When Sr2ScRhO5 (No. 36) is calculated with r²SCAN, the energy separation between the two highest valence bands is 0.00 eV.